First-principles data

[GGA-PBE] ordered Sn0.5Si0.5O2 (C2), under biaxial strain of -3% in the (100) plane: computed band gap = 2.89 eV
[HSE06@PBE] WHfSi2O8 (Imm2), +2% biaxial strain in the (001) plane, other dimensions held: computed band gap = 1.37 eV